Simulation summary

When Hg<sub>5</sub>MgS<sub>3</sub>Se<sub>3</sub> (No. 156) is calculated with PBEsol, the V/N is 26.8 A^3/atom.
When HfSe<sub>2</sub> (No. 137) is calculated with r2SCAN+rVV10, the V/N is 23.4 A^3/atom.
When La<sub>4</sub>Ni<sub>3</sub>PtO<sub>10</sub> (No. 2) ((001)-plane biaxial strain: -3%) is calculated with HSE06, the maximum local spin moment is 1.719 μB, the strain energy E<sub>s</sub> is 17.59 meV atom⁻¹ and the average in-plane stress (tensile positive) is -7.149 GPa.
When MgNbFe2 (Fm-3m) is calculated with PBEsol (remark: doubtful: the cell is unstable against strain in DFT), the G<sub>H</sub> is 87.53 GPa, the VRH-averaged elastic modulus E is 225.1 GPa, the elastic tensor component C<sub>11</sub> is 283.6 GPa, the elastic tensor component C<sub>12</sub> is 120.7 GPa, the elastic tensor component C<sub>44</sub> is 91.83 GPa and the ν<sub>H</sub> is 0.286.
We ran HSE06 on Mn5Fe (Cmmm) and found that its near-Fermi-level density of states (DOS, window half-width ≈ 0.2 eV) is 0.346 states/eV per atom, its spin polarization around the Fermi energy is -26.53 % and its maximum local spin moment is 4.235 μB.
When GaAl2Sb3 (P3m1) is calculated with WC, the formation energy per atom is -0.12 eV atom⁻¹.
We ran PBEsol on ZnFe<sub>2</sub>CrO<sub>6</sub> (No. 146) and found that its near-Fermi-level density of states (DOS, window half-width ≈ 0.2 eV) is 0.565 states/eV per atom, its spin polarization around the Fermi energy is -96.21 % and its maximum local spin moment is 3.613 μB.
When In<sub>2</sub>AlAs<sub>2</sub>Sb (No. 164) ((0001)-plane biaxial strain: -0.5%) is calculated with MACE-MPA-0 (machine-learned potential), the V/N is 23.4 A^3/atom.
We ran MACE-MPA-0 (machine-learned potential) on Ta<sub>3</sub>WC<sub>3</sub> (No. 160) and found that its frequency of the lowest Γ-point optical mode (negative values denote imaginary frequencies) is 53.58 1/cm.
We ran HSE12s on In<sub>4</sub>AsPSb<sub>2</sub> (No. 82) ([001]–[110] shear strain: +2.25%) and found that its calculated E<sub>g</sub> is 0.48 eV.
We ran GFN1-xTB (tight binding) on SC16 GaAs (under uniaxial strain of +1% in the [110] direction) and found that its strain energy E<sub>s</sub> is 0.556 meV atom⁻¹ and its uniaxial stress (tension positive) is 0.790 GPa.
When MgCoSn (P4/nmm) (on the lattice of MgCoGe) is calculated with PET-OMat-S (machine-learned potential), the G<sub>H</sub> is 29.52 GPa, the VRH-averaged elastic modulus E is 83.17 GPa, the elastic tensor component C<sub>11</sub> is 237.7 GPa, the elastic tensor component C<sub>12</sub> is 129.6 GPa, the elastic tensor component C<sub>13</sub> is 91.39 GPa and the elastic tensor component C<sub>33</sub> is 263.5 GPa.
As measured, GeO2 (phase not stated) has a formation enthalpy of -580 kJ/mol (298 K). When GeO<sub>2</sub> (No. 225) is calculated with LDA, the formation energy per atom is -1.38 eV atom⁻¹.
We ran MACE-MPA-0 (machine-learned potential) on CsCrTe<sub>2</sub> (No. 160) and found that its elastic tensor component C<sub>44</sub> is 18.34 GPa, its ν<sub>H</sub> is 0.243, its polycrystalline P-wave velocity is 3.236 km s⁻¹, its transverse elastic wave velocity in the polycrystal is 1.885 km s⁻¹ and its Debye temperature from elastic constants is 192.8 K.
When W2Ru2Cu3Ni (Cm) is calculated with HSE06, the near-Fermi-level density of states (DOS, window half-width ≈ 0.4 eV) is 0.511 states/eV per atom.
Experimentally, Sc2O3 (Ia-3) has a formation enthalpy of -1906.7 kJ/mol (298 K). When Sc<sub>2</sub>O<sub>3</sub> (No. 60) is calculated with LDA (remark: doubtful: it includes the strain energy of another functional's geometry), the formation energy per atom is -4.01 eV atom⁻¹.